Simulation summary

compound & case & theory & remark & result \\
\hline
SiH₂Cl₂* → SiHCl₂* + H* on Mo(110) & - & optB88-vdW//rev-vdW-DF2 & not checked against measurements & reaction energy (each species adsorbed separately) -0.30 eV \\
reaction Cu(P(CH3)3)(acac)* + O* → Cu(CH3C(O)CHC(CH2)O)(P(CH3)3)* + OH* on Cu(111) & acac: acetylacetonate & RPBE//rev-vdW-DF2 & this method puts whole depositions too far uphill & reaction energy (each species adsorbed separately) 0.11 eV \\
NHNH* → NHN* + H* on Ru(101̄5) & - & r2SCAN+rVV10//rev-vdW-DF2 & not checked against measurements & reaction energy (each species adsorbed separately) -0.52 eV \\
reaction Sc(CH3CH(CH2)CH3)Cp2* → ScCp2* + CH3CH(CH2)CH3* on Al/Sc-terminated Al3Sc(111) & - & RPBE//rev-vdW-DF2 & this method puts whole depositions too far uphill; a pose with a barely broken bond is lower & reaction energy (each species adsorbed separately) -0.58 eV \\
amorphous SiO₂ with 4.1 OH/nm² & reaction OH* + BuNH2 → C4H10N* + H2O (BuNH2 = butylamine), slab cell with a surface area of 1.45 nm² & HSE06-D3(BJ)//r2SCAN+rVV10 & not checked against measurements; one patch of a glass that a learned potential made; the gaseous product is hardly bound there; the slab has a lower form & reaction energy (from the separated reactants to the adsorbed products) 0.17 eV \\
reaction Mo((CH3)3CNH)((CH3)3CN)(NH2)* → Mo((CH3)3CN)2(NH2)* + H* on Mo/N-terminated β-Mo2N(001) & - & RPBE//rev-vdW-DF2 & this method puts whole depositions too far uphill; the program warned about an electronic state & reaction energy (each species adsorbed separately) -0.26 eV \\
the reaction Al(CH3)2ClI* + TiI3* → Ti(CH3)I3* + Al(CH3)ClI* on Al-terminated Al3Ti(110) & - & RPBE//rev-vdW-DF2 & this method puts whole depositions too far uphill & reaction energy (each species adsorbed separately) -0.07 eV \\
bare W(110) & reaction HfCp(NMe2)3 → C11H22HfN3* + H* (by C-H scission; HfCp(NMe2)3 = (cyclopentadienyl)tris(dimethylamido)hafnium) at a full inhibitor layer of iodoethane (bound by EtI → C2H4* + I* + ½ H2; 2.7 per nm²), less one molecule per cell,, 1.48 nm² cell & rev-vdW-DF2//r2SCAN+rVV10 & not checked against measurements; the inhibitors move aside, over an unknown barrier; the reference layer relaxed to a lower form & reaction energy (from the separated reactants to the adsorbed products) -1.62 eV \\
H-terminated Si₀.₅Ge₀.₅(100)-(2×1) surface with one H per dimer atom & etch step H(g) → H (on its neighbour Si), with the surface's Si-Si parted (the first reaction of H• near the Ge-Si dimer bond of (*Ge)2(*SiH)GeH), A = 1.22 nm² per surface cell & HSE06-D3(BJ)//r2SCAN+rVV10 with a CCSD(T) cluster correction & not checked against measurements; one random arrangement of the alloy & reaction energy (from the separated reactants to the product) -0.95 eV \\
Ir(CH₂CHCH₂)* → Ir(CH₂CHCH)* + H* on Ir(211) & - & RPBE//rev-vdW-DF2 & this method puts whole depositions too far uphill & reaction energy (each species adsorbed separately) -0.16 eV \\
surface decomposition of AlHBr₂* to AlHBr* + Br* on the Al termination of Al₃Ta(110) & - & rev-vdW-DF2 & this method puts whole depositions too far uphill & reaction energy (each species adsorbed separately) 0.55 eV \\
CH₃C(CH)(CH₃)NH₂* → CH₃C(C)(CH₃)NH₂* + H* on Rh(111) & - & RPBE//rev-vdW-DF2 & not checked against measurements & reaction energy (each species adsorbed separately) -0.22 eV \\
dissociation of adsorbed CH₃C into adsorbed CH₂C and H on Si/Ti-terminated C54 TiSi₂(131) (a < b < c setting) & - & r2SCAN+rVV10//rev-vdW-DF2 & not checked against measurements & reaction energy (each species adsorbed separately) 0.20 eV \\
Si(100)-(2×1), with one Br on each dimer atom & etch step (*Si)2(*SiBr)SiBr + H(g) → Si-H-Si, with the radical bridging the two atoms whose bond has parted (H• breaking the Si-Si dimer bond), 1.18 nm² cell & rev-vdW-DF2//r2SCAN+rVV10 & not checked against measurements; its electronic state is in doubt & reaction energy (from the separated reactants to the product) -1.06 eV \\
the reaction SiCl2OH* → SiClOH* + Cl* on Si-terminated hexagonal MoSi2(10-11) & - & optB88-vdW//rev-vdW-DF2 & not checked against measurements & reaction energy (each species adsorbed separately) -0.30 eV \\
Zr₂Al₂O₇ glass & reaction Zr-O + HF → Zr-F + H-O of one molecule with one Zr-O bond, one reaction site selected for a low transition state, bond length 2.12 Å, 6 O on the attacked Zr, 2 Al and 1 Zr on the leaving O, angles to that bond at O of 108° and 130° & PBE0-D3(BJ) on r2SCAN+rVV10 geometries & the same calculation in r2SCAN+rVV10 missed its lab check on reaction energies; a learned potential made the glass; other bonds change too; the search is unsure in glasses with a metal; the molecule falls apart with no barrier; the attacked bond doesn't fully break & reaction energy (from the free gas and the empty glass, negative if favourable) -0.79 eV \\
β-Si₃N₄(0001) with 6.0 × 10¹⁴ cm⁻² OH and 6.0 × 10¹⁴ cm⁻² NH & reaction O-H* + Mo(NMe2)4 → O-Mo(NMe2)3* + HNMe2 (Mo(NMe2)4 = tetrakis(dimethylamido)molybdenum), slab cell with a surface area of 1.50 nm² & optB88-vdW//r2SCAN+rVV10 & not checked against measurements; the slab has a lower form & reaction energy (from the separated reactants to the separated products) -1.10 eV \\
the reaction CNH* → NH* + C* on Si-terminated CoSi2(111) & - & optB88-vdW//rev-vdW-DF2 & not checked against measurements; the surface itself rearranges & reaction energy (each species adsorbed separately) 0.91 eV \\
the reaction CH2OH* → CH2* + OH* on Si-terminated PtSi(011) (axes b < a < c) & - & rev-vdW-DF2 & not checked against measurements & reaction energy (each species adsorbed separately) -1.05 eV \\
CHC(ads) → C2(ads) + H(ads) on CoSi(100) with mixed Co/Si termination & - & RPBE//rev-vdW-DF2 & not checked against measurements & reaction energy (each species adsorbed separately) 0.64 eV \\
CH₃C(CH₃)N* → CH₃C(CH₂)N* + H* on Ni(111) & - & optB88-vdW//rev-vdW-DF2 & not checked against measurements & reaction energy (each species adsorbed separately) 0.20 eV \\
In₂O₃ glass & reaction In-O + HF → In-F + H-O of one molecule with one In-O bond, one scissile bond of 2.05 Å chosen for a low-energy product, 5 O around the attacked In, 3 In around the leaving O at 100° and 141° to the scissile bond & r2SCAN+rVV10 & this method missed its lab check on reaction energies; a learned potential made the glass; other bonds change too; the search is unsure in glasses with a metal; the molecule falls apart with no barrier; the attacked bond doesn't fully break & reaction energy (from the free gas and the empty glass, negative if favourable) -1.45 eV \\
the reaction Al(CH3CH(CH3)O)(CH3)* → Al(CH3)* + CH3CH(CH3)O* on Al-terminated γ-TiAl(110) & - & rev-vdW-DF2 & this method puts whole depositions too far uphill & reaction energy (each species adsorbed separately) 0.19 eV \\
the reaction CHCHCHCHCHC* → CHCHCH* + CHCHC* on N/Ti-terminated TiN(100) & - & r2SCAN+rVV10//rev-vdW-DF2 & not checked against measurements & reaction energy (each species adsorbed separately) 1.22 eV \\